Crystal; System; Theory; Remark; Result
gas-phase protolysis Nb((CH3)3CN)(N(CH3)2)3 + N2H4 → Nb((CH3)3CN)(N(CH3)2)2(NH2NH) + HN(CH3)2; -; PBE0-D3(BJ)//ωB97X-D3(BJ); the same calculation in ωB97M-V missed its lab check on activation energies; enthalpic barrier at 298 K from infinitely separated reactants along the singlet reaction path 6.1 kJ mol⁻¹
vapor-phase ligand metathesis of WH₃Br₂ with SiH₄ giving WH₄Br and SiH₃Br; -; PBE0-D3(BJ)//ωB97X-D3(BJ); "not checked against measurements; the saddle lies below the separated products; strong spin-orbit coupling is left out"; doublet TS enthalpy relative to isolated reactants (T = 298 K) 43.9 kJ mol⁻¹
the gas-phase protolysis ScBr3 + CH3C(O)OH → Sc(CH3C(O)O)Br2 + HBr; -; PBE0-D3(BJ)//ωB97X-D3(BJ); "the same calculation in ωB97M-V missed its lab check on activation energies; the saddle lies below the separated products"; enthalpic barrier at 298 K from infinitely separated reactants along the singlet reaction path -77.1 kJ mol⁻¹
the gas-phase oxidative addition Pt(CH3)2 + H2S → PtH(CH3)2(SH); -; ωB97M-V//ωB97X-D3(BJ); this method missed its lab check on activation energies; enthalpic barrier at 298 K from infinitely separated reactants along the singlet reaction path -36.3 kJ mol⁻¹
gas-phase abstraction Pt(MeCp)(CH3)3 + Br → Pt(cyclo[C(CH2)CHCHCHCH])(CH3)3 + HBr; -; PW6B95-D3(BJ)//ωB97X-D3(BJ); "the same calculation in ωB97M-V missed its lab check on activation energies; the saddle lies below the separated products"; doublet TS enthalpy relative to isolated reactants (T = 298 K) -2.6 kJ mol⁻¹
SiH₃N(CH₃)₂ + HBr → SiH₂BrN(CH₃)₂ + H₂ (gas-phase protonolysis); -; ωB97M-V//ωB97X-D3(BJ); this method missed its lab check on activation energies; enthalpic barrier at 298 K from infinitely separated reactants along the singlet reaction path 102.6 kJ mol⁻¹
abstraction Ti(CH₃)Cl₃(g) + SiH₃(g) → Ti(CH₃)Cl₂(g) + SiH₃Cl(g); -; PW6B95-D3(BJ)//ωB97X-D3(BJ); the same calculation in ωB97M-V missed its lab check on activation energies; doublet TS enthalpy relative to isolated reactants (T = 298 K) -17.3 kJ mol⁻¹
Sn(CH₃)₄ + HCOOH → Sn(HCOO)(CH₃)₃ + CH₄ (gas-phase protonolysis); -; PBE0-D3(BJ)//ωB97X-D3(BJ); the same calculation in ωB97M-V missed its lab check on activation energies; enthalpic barrier at 298 K from infinitely separated reactants along the singlet reaction path 91.2 kJ mol⁻¹
the gas-phase reaction Ru(acac)2(CO)2 + C6H5OH → Ru(OC6H5)(acac)(CO)2 + Hacac; "second reactant: a molecular model of a phenolic hydroxyl; surface modeled: an oxidised carbon mask, or a resist; Hacac: acetylacetone (enol), acac: acetylacetonate"; PW6B95-D3(BJ)//ωB97X-D3(BJ); "not checked against measurements; the saddle lies below the separated products"; enthalpic barrier at 298 K from infinitely separated reactants along the singlet reaction path 9.3 kJ mol⁻¹
oxidative addition [Rh(Me-amd)(CO)₂] + HI → [RhH(Me-amd)I(CO)₂] in the gas phase; Me-amd: N,N'-dimethylacetamidinate; ωB97M-V//ωB97X-D3(BJ); this method missed its lab check on activation energies; enthalpic barrier at 298 K from infinitely separated reactants along the singlet reaction path 13.9 kJ mol⁻¹
gas-phase protolysis Cu(P(CH3)3)Cp + HCl → Cu(P(CH3)3)Cl + CpH; -; PBE0-D3(BJ)//ωB97X-D3(BJ); the same calculation in ωB97M-V missed its lab check on activation energies; enthalpic barrier at 298 K from infinitely separated reactants along the singlet reaction path -13.3 kJ mol⁻¹
F + Hf(CH₃O)₄ → HF + Hf(CH₃O)₃(HCHO) (abstraction, gas phase); -; r²SCAN-D4//ωB97X-D3(BJ); "the same calculation in ωB97M-V missed its lab check on activation energies; the saddle lies below the separated products"; doublet TS enthalpy relative to isolated reactants (T = 298 K) -214.6 kJ mol⁻¹
Ti(CH₃)Cl₃ + CH₃OH → Ti(CH₃O)Cl₃ + CH₄ (gas-phase protonolysis); -; PBE0-D3(BJ)//ωB97X-D3(BJ); the same calculation in ωB97M-V missed its lab check on activation energies; enthalpic barrier at 298 K from infinitely separated reactants along the singlet reaction path 24.0 kJ mol⁻¹
vapor-phase ligand metathesis of WF₆ with In(CH₃)₃ giving W(CH₃)F₅ and In(CH₃)₂F; -; PW6B95-D3(BJ)//ωB97X-D3(BJ) (ωB97X-V for some structures); "not checked against measurements; the saddle lies below the separated products"; enthalpic barrier at 298 K from infinitely separated reactants along the singlet reaction path 44.7 kJ mol⁻¹
Al(CH₃O)₂(CH₃) + CH₃OH → Al(CH₃O)₃ + CH₄ (gas-phase protonolysis); -; PW6B95-D3(BJ)//ωB97X-D3(BJ); the same calculation in ωB97M-V missed its lab check on activation energies; enthalpic barrier at 298 K from infinitely separated reactants along the singlet reaction path -8.6 kJ mol⁻¹
the gas-phase oxidative addition Ru(C6H6) + PH3 → RuH(C6H6)(PH2); -; PBE0-D3(BJ)//ωB97X-D3(BJ) (ωB97X-V for some structures); the same calculation in ωB97M-V missed its lab check on activation energies; enthalpic barrier at 298 K from infinitely separated reactants along the singlet reaction path -116.6 kJ mol⁻¹